Computed values

InAl3P3Sb in Pmm2 (-3% biaxial strain in the (001) plane) was studied in HSE06 (remark: without LO-TO splitting), where its highest phonon wavenumber at q = 0 (without LO–TO splitting) equals 457 cm-1.
Within r2SCAN, Au$_{2}$AgZn in Fm$\bar{3}$m (at a pressure of 16 GPa) (remark: without LO-TO splitting) is found to have a highest phonon wavenumber at q = 0 (without LO–TO splitting) of 188 cm-1.
Within PBEsol, NbIrPb in F$\bar{4}$3m (remark: without LO-TO splitting) is found to have a highest phonon wavenumber at q = 0 (without LO–TO splitting) of 182 cm-1.
Al$_{4}$N$_{3}$P in P$\bar{4}$3m (at a pressure of 16 GPa) was studied in PBEsol (remark: without LO-TO splitting), where its highest phonon wavenumber at q = 0 (without LO–TO splitting) equals 652 cm-1.
Within rVV10, LaH$_{2}$I in R$\bar{3}$m (applied [11$\bar{2}$0]–[1$\bar{1}$00] shear of +1.5%) (remark: without LO-TO splitting) is found to have a highest phonon wavenumber at q = 0 (without LO–TO splitting) of 1033 cm-1.
Mo$_{2}$RuCu in P4mm was studied in PET-OMAD-S (machine-learned potential) (remark: without LO-TO splitting), where its highest phonon wavenumber at q = 0 (without LO–TO splitting) equals 223 cm-1.
Ti$_{2}$NiPd in P4mm was studied in EAM (force field) (remark: doubtful: it relaxed to a cell whose proportions differ from the given one's by over 8%; without LO-TO splitting), where its highest phonon wavenumber at q = 0 (without LO–TO splitting) equals 271 cm-1.
4H-Ag in P6$_{3}$/mmc (under uniaxial strain of +2.4% in the [11$\bar{2}$0] direction) was studied in r2SCAN (remark: without LO-TO splitting), where its highest phonon wavenumber at q = 0 (without LO–TO splitting) equals 168 cm-1.
Within rVV10, ordered Zr$_{0.5}$Ti$_{0.5}$Te$_{2}$ in P2/m (remark: without LO-TO splitting) is found to have a highest phonon wavenumber at q = 0 (without LO–TO splitting) of 230 cm-1.
Within PET-MAD-S 1.6 (machine-learned potential), Mg$_{3}$Cu$_{3}$Ge in R$\bar{3}$m (remark: without LO-TO splitting) is found to have a highest phonon wavenumber at q = 0 (without LO–TO splitting) of 354 cm-1.
rhombohedral perovskite LaAlO$_{3}$ ((10$\bar{1}$0) in-plane biaxial strain of +2.4%) was studied in r2SCAN (remark: without LO-TO splitting), where its highest phonon wavenumber at q = 0 (without LO–TO splitting) equals 732 cm-1.
HfZr$_{2}$TiO$_{8}$ in Pm ((001) in-plane biaxial strain of +2%) was studied in r2SCAN (remark: without LO-TO splitting), where its highest phonon wavenumber at q = 0 (without LO–TO splitting) equals 960 cm-1.
B$_{2}$NP in P$\bar{4}$m2 (at a pressure of 6 GPa) was studied in LDA (remark: without LO-TO splitting), where its highest phonon wavenumber at q = 0 (without LO–TO splitting) equals 951 cm-1.
Within HSE06, Ca$_{2}$Ag$_{2}$SeTeF$_{2}$ in P4mm (keeping the Sr$_{2}$Ag$_{2}$SeTeF$_{2}$ lattice) (remark: without LO-TO splitting) is found to have a highest phonon wavenumber at q = 0 (without LO–TO splitting) of 258 cm-1.
Within r2SCAN, Sr3PbS4 in P4/mmm (remark: without LO-TO splitting) is found to have a highest phonon wavenumber at q = 0 (without LO–TO splitting) of 244 cm-1.
Within r2SCAN, Lu$_{2}$BiSbO$_{6}$ in R3 ((0001) in-plane biaxial strain of -1%) (remark: without LO-TO splitting) is found to have a highest phonon wavenumber at q = 0 (without LO–TO splitting) of 698 cm-1.